Simulation summary

ZrNbC2 [P4/mmm]
functional: r2SCAN
shear modulus: 197 GPa
Young's modulus: 475 GPa
Poisson ratio: 0.21
density: 7.15 g/cm³
hydrostatic bulk modulus: 270 GPa
universal anisotropy index: 0.07
measured: Zr0.5Nb0.5C (alloy, Fm-3m): Young's modulus = 451 GPa (before irradiation)

PbFe3O(PO4)3 [P21/m]
functional: r²SCAN+U
shear modulus: 42.8 GPa
Young's modulus: 111 GPa
Poisson ratio: 0.30
density: 4.50 g/cm³
hydrostatic bulk modulus: 85.2 GPa
universal anisotropy index: 0.94

MgZr2Ni9 [P4/mmm]
functional: r2SCAN
shear modulus: 86.1 GPa
Young's modulus: 222 GPa
Poisson ratio: 0.29
density: 8.17 g/cm³
hydrostatic bulk modulus: 173 GPa
universal anisotropy index: 0.39

C35H24N2O14Rh2 [P-1]
functional: r²SCAN+rVV10
shear modulus: 6.1 GPa
Young's modulus: 15.8 GPa
Poisson ratio: 0.30
density: 1.79 g/cm³
hydrostatic bulk modulus: 11.8 GPa
universal anisotropy index: 5.3

La2FeSn4 [Amm2]
functional: r2SCAN
shear modulus: 35.0 GPa
Young's modulus: 87.7 GPa
Poisson ratio: 0.25
density: 7.08 g/cm³
hydrostatic bulk modulus: 58.8 GPa
universal anisotropy index: 0.21

Zr6PdSn2 [P-62m]
functional: r2SCAN
shear modulus: 54.7 GPa
Young's modulus: 142 GPa
Poisson ratio: 0.30
density: 7.44 g/cm³
hydrostatic bulk modulus: 116 GPa
universal anisotropy index: 0.52

Y2FeNi3P4 [P-4m2]
functional: r2SCAN
shear modulus: 68.2 GPa
Young's modulus: 176 GPa
Poisson ratio: 0.29
density: 6.20 g/cm³
hydrostatic bulk modulus: 141 GPa
universal anisotropy index: 0.19

NiCu2Al3 [P4/mmm]
functional: r2SCAN
shear modulus: 66.5 GPa
Young's modulus: 174 GPa
Poisson ratio: 0.31
density: 5.92 g/cm³
hydrostatic bulk modulus: 150 GPa
universal anisotropy index: 3.1

CuCd2GaS4 [Cm]
functional: r2SCAN
shear modulus: 22.6 GPa
Young's modulus: 60.6 GPa
Poisson ratio: 0.34
density: 4.62 g/cm³
hydrostatic bulk modulus: 63.6 GPa
universal anisotropy index: 0.40

Mg2Rh3Zn [Cmmm]
functional: r2SCAN
shear modulus: 70.9 GPa
Young's modulus: 183 GPa
Poisson ratio: 0.29
density: 8.24 g/cm³
hydrostatic bulk modulus: 146 GPa
universal anisotropy index: 0.38

Sr5In2Bi [I4/mcm]
functional: r2SCAN
shear modulus: 15.1 GPa
Young's modulus: 37.6 GPa
Poisson ratio: 0.25
density: 4.70 g/cm³
hydrostatic bulk modulus: 24.5 GPa
universal anisotropy index: 1.3

AuSbTe [P21/c]
functional: r²SCAN+rVV10
shear modulus: 11.6 GPa
Young's modulus: 31.1 GPa
Poisson ratio: 0.34
density: 8.45 g/cm³
hydrostatic bulk modulus: 26.1 GPa
universal anisotropy index: 8.5

La2MgIrO6 [P21/c]
functional: r2SCAN
shear modulus: 66.0 GPa
Young's modulus: 174 GPa
Poisson ratio: 0.32
density: 7.88 g/cm³
hydrostatic bulk modulus: 158 GPa
universal anisotropy index: 0.40

Ba2AgCo3F12 [C2/m]
functional: r²SCAN+U
shear modulus: 23.2 GPa
Young's modulus: 60.8 GPa
Poisson ratio: 0.31
density: 5.15 g/cm³
hydrostatic bulk modulus: 51.9 GPa
universal anisotropy index: 0.97

CdGaIO6 [P-31c]
functional: r2SCAN
shear modulus: 54.3 GPa
Young's modulus: 143 GPa
Poisson ratio: 0.32
density: 6.17 g/cm³
hydrostatic bulk modulus: 120 GPa
universal anisotropy index: 0.72

YHfTiIr2 [I-4m2]
functional: r2SCAN
shear modulus: 33.3 GPa
Young's modulus: 93.0 GPa
Poisson ratio: 0.40
density: 11.4 g/cm³
hydrostatic bulk modulus: 151 GPa
universal anisotropy index: 0.80

Sc5Rh4Ga [P4/mmm]
functional: r2SCAN
shear modulus: 57.4 GPa
Young's modulus: 150 GPa
Poisson ratio: 0.31
density: 6.91 g/cm³
hydrostatic bulk modulus: 132 GPa
universal anisotropy index: 0.05

Ta6CrAl [Pm-3]
functional: r2SCAN
shear modulus: 92.0 GPa
Young's modulus: 237 GPa
Poisson ratio: 0.29
density: 14.1 g/cm³
hydrostatic bulk modulus: 186 GPa
universal anisotropy index: 0.15

C15H12BrN3O [P21]
functional: r²SCAN+rVV10
shear modulus: 4.5 GPa
Young's modulus: 11.8 GPa
Poisson ratio: 0.32
density: 1.69 g/cm³
hydrostatic bulk modulus: 10.6 GPa
universal anisotropy index: 0.87

Nb7Ru [I4/mmm]
functional: r2SCAN
shear modulus: 61.9 GPa
Young's modulus: 168 GPa
Poisson ratio: 0.36
density: 9.00 g/cm³
hydrostatic bulk modulus: 194 GPa
universal anisotropy index: 0.53

GeSb2Te4 [R3m]
functional: r²SCAN+rVV10
shear modulus: 21.8 GPa
Young's modulus: 53.5 GPa
Poisson ratio: 0.23
density: 6.30 g/cm³
hydrostatic bulk modulus: 29.8 GPa
universal anisotropy index: 1.8
measured: GeSb2Te4 (stable, layered, R-3m): density = 6.467 g/cm³ (calculated from lattice parameters)

CuAl2CrTi2S8 [Cm]
functional: r2SCAN
shear modulus: 46.1 GPa
Young's modulus: 119 GPa
Poisson ratio: 0.29
density: 3.45 g/cm³
hydrostatic bulk modulus: 95.5 GPa
universal anisotropy index: 0.24

Sc2TiCo5B2 [P4/mbm]
functional: r2SCAN
shear modulus: 123 GPa
Young's modulus: 300 GPa
Poisson ratio: 0.22
density: 6.61 g/cm³
hydrostatic bulk modulus: 178 GPa
universal anisotropy index: 0.01

BaCa3S4 [P63/mmc]
functional: r²SCAN+rVV10
shear modulus: 37.1 GPa
Young's modulus: 91.8 GPa
Poisson ratio: 0.23
density: 3.22 g/cm³
hydrostatic bulk modulus: 57.6 GPa
universal anisotropy index: 0.11